HSE06 hybrid DFT predicts that a pair made of a substitutional Al atom and a substitutional O atom in cubic diamond (C) (charge -2, spin 1/2, about C1 symmetry, nucleus: C with 4 C at 1.53 to 1.55 Å, 2.33 Å from the atom with the most spin) has a ¹³C Fermi contact term a of 22.9 MHz, a ¹³C anisotropic hyperfine parameter b (A∥ = a + 2b) of 1.99 MHz, an atomic spin population (Voronoi partitioning) of 0.018 electrons, a l = 0 projected spin population in the atom's PAW sphere of 0.003 electrons and a p-projected spin magnetization within the atom's PAW sphere of 0.008 electrons.